Simulation summary

formula, space group, system, functional, remark, result
monoclinic Cd2Ge3O8, "C2/m, monoclinic", -, HSE06 hybrid DFT, -, formation energy from the elements -1.59 eV atom⁻¹
rhombohedral Ag3Pd3Sn2, "R3m, rhombohedral", -, DFT (PBEsol), -, formation energy from the elements -0.31 eV atom⁻¹
tetragonal CaTa2O6, "P4/mmm, tetragonal", -, DFT (PBEsol), -, bulk modulus K 212 GPa
Sc4FeAl3, P4/mmm, -, PBEsol+DMFT, -, largest long-lived d-shell local moment in the paramagnetic state 0.183 μB; largest unscreened (instantaneous) d-shell local moment 1.680 μB; mass enhancement m*/m 1.071
D1a WNi4, -, -, r2SCAN meta-GGA, -, c33 346.2 GPa; c44 157.4 GPa; isotropic Poisson ratio (VRH) 0.322; longitudinal wave speed c_L in a polycrystal 5.739 km s⁻¹; transverse wave speed c_T in a polycrystalline solid 2.941 km s⁻¹; Debye characteristic temperature from elastic data 436.3 K
monoclinic FeCoPd4Pt10, "C2/m, monoclinic", -, EAM (force field), -, volume 14.7 Å^3/atom
cubic CoFeAs, "F-43m, cubic", -, WC, -, formation energy from the elements -0.01 eV atom⁻¹
tetragonal TaTi5Fe2, "P-4m2, tetragonal", -, HSE06 hybrid DFT, -, formation energy from the elements 0.40 eV atom⁻¹
rhombohedral MgAg4As2, "R-3m, rhombohedral", -, LAK, -, theoretical electronic band gap 0.00 eV
rhombohedral Mg3VCo4, "R-3m, rhombohedral", -, SevenNet-0 (machine-learned potential), -, volume 13.2 Å^3/atom
orthorhombic Hg3MgS4, "Amm2, orthorhombic", -, HSE06 hybrid DFT, -, theoretical minimum vertical band gap 1.161 eV
cubic Ba2CrNbO6, "Fm-3m, cubic", -, DFT (PBEsol), not the ground state, bulk modulus K 174 GPa
cubic MnPt2Sb, "Fm-3m, cubic", -, r2SCAN meta-GGA, without LO-TO splitting, highest Γ-point phonon frequency 172 cm-1
rhombohedral W2Ru5, "R-3m, rhombohedral", -1.2% biaxial strain parallel to (0001), vdW-DF3-opt1, -, electronic density of states near the Fermi level (within about 0.2 eV) 1.106 states/eV per atom
CuMoF6, R-3, -, r2SCAN meta-GGA, -, optical reflectivity at a wavelength of 589 nm 2.325 %; n at 589 nm 1.359; imaginary part of the refractive index at 589 nm 0.017; n at 193 nm 1.444; imaginary part of the refractive index at 193 nm 0.623
orthorhombic Mg2VO3, "Immm, orthorhombic", "+2% strain along the [010] axis, no transverse cell relaxation", r2SCAN meta-GGA, -, electron effective mass m* 0.38 m₀